compound & system & method & remark & result \\
\hline
SiO2 on fully strained Si0.75Ge0.25(001) (a_∥ = a_Si) & Si dangling bond (backed by two Si and one Ge, a model of the Pb1 centre) near the interface, 1.0 Å into the Si0.75Ge0.25 from interface 1, total charge 0, reaction: Si• + H2 → Si-H + H & r2SCAN+rVV10 + transition-state theory with a kT/h prefactor & one path at one site in one model; the same calculation in HSE06 missed its lab check & lg(k_f/s⁻¹), ZPE-corrected, at 125 °C -0.9; lg(k_f/s⁻¹), ZPE-corrected, at 400 °C 5.0 \\
a C dangling bond (backed by three C, a C on a Si site of the top layer) near the interface of SiO2 on the polar faces of 4H-SiC (model 4) & 0.9 Å into the 4H-SiC from interface 1, the Si face, (0001), of 4H-SiC against SiO2, total charge 0, reaction: C• + H2S → C-SH + H & r2SCAN + transition-state theory with a kT/h prefactor & one path at one site in one model; the released atom ends up bonded, not free; not checked against measurements & lg(k_f/s⁻¹), ZPE-corrected, at 125 °C 2.3; lg(k_f/s⁻¹), ZPE-corrected, at 400 °C 6.9; log10 of the reverse-reaction rate per second with zero-point vibrational energy correction, 125 °C -13.9; log10 of the reverse-reaction rate per second with zero-point vibrational energy correction, 400 °C -2.7 \\
SiO2 on Si(110) & Si dangling bond (backed by three Si, a centre of the Pb family) near the interface, 0.7 Å into the Si from interface 2, total charge 0, reaction: Si• + H2 → Si-H + H & LC-ωPBE + transition-state theory with a kT/h prefactor & one path at one site in one model; the bonds that change differ from those named; the released atom ends up bonded, not free; the same calculation in HSE06 missed its lab check & lg(k_f/s⁻¹), ZPE-corrected, at 125 °C 1.3; lg(k_f/s⁻¹), ZPE-corrected, at 400 °C 6.3; log10 of the reverse-reaction rate per second with zero-point vibrational energy correction, 125 °C 8.0; log10 of the reverse-reaction rate per second with zero-point vibrational energy correction, 400 °C 10.2 \\
O vacancy near the interfaces of HfO2 over SiO2 on Si(110) & 1.2 Å into the amorphous SiO2 from interface 1, the upper (110) face of Si against SiO2, total charge 0, reaction: Si-Si + H2 → Si-H + H-Si & RPBE + transition-state theory with a kT/h prefactor & one path at one site in one model; not checked against measurements & lg(k_f/s⁻¹), ZPE-corrected, at 125 °C -3.3; lg(k_f/s⁻¹), ZPE-corrected, at 400 °C 3.6; log10 of the reverse-reaction rate per second with zero-point vibrational energy correction, 125 °C -14.3; log10 of the reverse-reaction rate per second with zero-point vibrational energy correction, 400 °C -2.9 \\